gallium nitride (P63mc), F replacing N at an edge-type threading dislocation with an a-type Burgers vector, Burgers vector 1/3⟨11-20⟩, line along [0001], glide plane (1-100), core structure: 5/7 ring, one defect per 10.4 Å of line
functional: r2SCAN
remark: this method missed its lab check in Si
Eb to the dislocation (Eb > 0 attractive), EF − E_VBM = 1.14 eV: 2.70 eV
Eb to the dislocation (Eb > 0 attractive), EF − E_VBM = 1.99 eV: 4.40 eV

silicon carbide (F-43m), C-site F in the core of the 90° C-core Shockley partial, Burgers vector 1/6⟨112⟩, line along ⟨110⟩, glide plane (111), core structure: glide set, with the double-period reconstruction, one defect per 12.3 Å of line
functional: r2SCAN
remark: this method missed its lab check in Si; an electronic state is unsure
segregation energy from the bulk (charge state +2) to the dislocation core (charge state +1), Fermi level at mid-gap, sign chosen so that positive means attraction: 3.61 eV
binding energy to the dislocation in charge state +1 (positive = attractive): 3.62 eV

GaAs (F-43m), Si on As's site at the As core of the perfect 60° dislocation, Burgers vector 1/2⟨110⟩, line along ⟨110⟩, glide plane (111), core structure: glide set, with a 5/7 ring and a single period, one defect per 16.0 Å of line
functional: r2SCAN
remark: this method missed its lab check in Si; includes the potential of a charged line, which depends on the cell
segregation energy from the bulk (charge state -1) to the dislocation core (charge state +1), Fermi level at mid-gap, sign chosen so that positive means attraction: 0.71 eV
binding energy to the dislocation in charge state -1 (positive = attractive): 0.28 eV

silicon (Fd-3m), Ti_Si at a 60-degree perfect dislocation, Burgers vector 1/2⟨110⟩, line along ⟨110⟩, glide plane (111), core structure: glide set, with a 5/7 ring and its core atoms paired along the line, one defect per 15.4 Å of line
functional: dielectric-dependent r²SCAN hybrid on r²SCAN geometries
remark: the same calculation in r2SCAN missed its lab check
binding energy to the dislocation in charge state 0 (positive = attractive): 1.50 eV

aluminum arsenide (F-43m), Al-site Zn in the core of the 90° Al-core Shockley partial, Burgers vector 1/6⟨112⟩, line along ⟨110⟩, glide plane (111), core structure: glide set, with the double-period reconstruction, one defect per 16.1 Å of line
functional: HSE06 on r²SCAN geometries
remark: the same calculation in r2SCAN missed its lab check in Si; includes the potential of a charged line, which depends on the cell
segregation energy from the bulk (charge state -1) to the dislocation core (charge state +1), Fermi level at mid-gap, sign chosen so that positive means attraction: 0.86 eV
binding energy to the dislocation in charge state -1 (positive = attractive): -0.09 eV

ZnS (F-43m), Li on Zn's site at the perfect screw dislocation, Burgers vector 1/2⟨110⟩, line along ⟨110⟩, core structure: shuffle set, in the middle of a six-membered ring, one defect per 15.2 Å of line
functional: HSE06 on r²SCAN geometries
remark: the same calculation in r2SCAN missed its lab check in Si
binding energy to the dislocation in charge state -1 (positive = attractive): 0.44 eV

boron phosphide (F-43m), B-site Mn in the core of the 30° B-core Shockley partial, Burgers vector 1/6⟨112⟩, line along ⟨110⟩, glide plane (111), core structure: glide set, with its core atoms paired along the line, one defect per 12.8 Å of line
functional: dielectric-dependent r²SCAN hybrid on r²SCAN geometries
remark: the same calculation in r2SCAN missed its lab check in Si
segregation energy from the bulk (charge state -1) to the dislocation core (charge state 0), Fermi level at mid-gap, sign chosen so that positive means attraction: 1.85 eV

zinc oxide (P63mc), Cu_i at the mixed-type threading dislocation (b = a+c), b = 1/3⟨11-23⟩, line direction [0001], slip plane (1-100), lowest-energy core found, one defect every 10.4 Å along the line
functional: HSE06 on r²SCAN geometries
remark: the same calculation in r2SCAN missed its lab check in Si; may not be converged with the cell's size
binding energy to the dislocation in charge state +1 (positive = attractive): 1.74 eV

molybdenum (Im-3m), Ar substituting for Mo at a ⟨100⟩ edge dislocation, b = ⟨100⟩, line direction ⟨011⟩, slip plane (011), defect spacing of 8.9 Å along the line
functional: r²SCAN on PBEsol geometries
remark: this method missed its lab check in other metals
defect–dislocation binding energy, positive for attraction: 3.61 eV

C (Fd-3m), Ti on C's site at the 30° Shockley partial, Burgers vector 1/6⟨112⟩, line along ⟨110⟩, glide plane (111), core structure: glide set, with its core atoms paired along the line, one defect per 10.1 Å of line
functional: HSE06 on r²SCAN geometries
remark: the same calculation in r2SCAN missed its lab check in Si
Eb to the dislocation (Eb > 0 attractive), EF − E_VBM = 0.07 eV: 3.89 eV
Eb to the dislocation (Eb > 0 attractive), EF − E_VBM = 5.13 eV: 4.94 eV

boron arsenide (F-43m), O_i at the 30° B-core Shockley partial, Burgers vector 1/6⟨112⟩, line along ⟨110⟩, glide plane (111), core structure: glide set, with its core atoms paired along the line, one defect per 13.5 Å of line
functional: r2SCAN
remark: this method missed its lab check in Si
Eb to the dislocation (Eb > 0 attractive), EF − E_VBM = 0.11 eV: 2.24 eV
Eb to the dislocation (Eb > 0 attractive), EF − E_VBM = 0.7 eV: 2.24 eV

platinum (Fm-3m), Pt-site Y impurity at the 60° dislocation (b = 1/2⟨110⟩), 1/2⟨110⟩(111) slip system, dislocation line along ⟨110⟩, one defect every 8.3 Å along the dislocation
functional: RPBE on PBEsol geometries
remark: the same calculation in r2SCAN missed its lab check in other metals
defect–dislocation binding energy, positive for attraction: 0.74 eV

gallium phosphide (F-43m), As_Ga at the P core of the perfect 60° dislocation, Burgers vector 1/2⟨110⟩, line along ⟨110⟩, glide plane (111), core structure: glide set, with a 5/7 ring and a single period, one defect per 15.4 Å of line
functional: HSE06 on r²SCAN geometries
remark: the same calculation in r2SCAN missed its lab check in Si
Eb to the dislocation (Eb > 0 attractive), EF − E_VBM = 0.68 eV: 1.37 eV
Eb to the dislocation (Eb > 0 attractive), EF − E_VBM = 1.51 eV: 1.29 eV

niobium (Im-3m), Nb-site Ge impurity at the screw dislocation (b = 1/2⟨111⟩), 1/2⟨111⟩ dislocation, line along ⟨111⟩, one defect every 8.5 Å along the dislocation
functional: RPBE on PBEsol geometries
remark: the same calculation in r2SCAN missed its lab check in other metals
defect–dislocation binding energy, positive for attraction: 0.21 eV

AlN (P63mc), P on N's site at the threading mixed (a+c) dislocation, Burgers vector 1/3⟨11-23⟩, line along [0001], glide plane (1-100), lowest core structure found, one defect per 10.0 Å of line
functional: dielectric-dependent r²SCAN hybrid on r²SCAN geometries
remark: the same calculation in r2SCAN missed its lab check in Si; may not be converged with the cell's size
binding energy to the dislocation in charge state 0 (positive = attractive): 2.94 eV

tungsten (Im-3m), substitutional V (W site) at the mixed-character 1/2⟨111⟩ dislocation with 71° between line and Burgers vector, 1/2⟨111⟩(110) slip system, dislocation line along ⟨111⟩, one defect every 8.2 Å along the dislocation
functional: RPBE on PBEsol geometries
remark: the same calculation in r2SCAN missed its lab check
defect–dislocation binding energy, positive for attraction: 0.37 eV